{"formula": "Ge4SnTe5", "sg": "R-3m", "xc": "HLE17", "hole effective mass (harmonic mean over directions) [mₑ]": 0.075}
{"formula": "ramsdellite titania", "sg": "#62", "case": "5 GPa", "xc": "PET-OMAD-S (machine-learned potential)", "lowest zone-center optical phonon frequency (negative if imaginary) [1/cm]": 81.11}
{"formula": "lithium tetrabromozincate (Li2ZnBr4)", "sg": "#82", "xc": "r2SCAN", "electron effective mass [mₑ]": 0.41}
{"formula": "PbBaTe2", "sg": "#166", "xc": "PBEsol", "remark": "without LO-TO splitting", "highest-frequency Γ mode without LO–TO splitting [1/cm]": 104}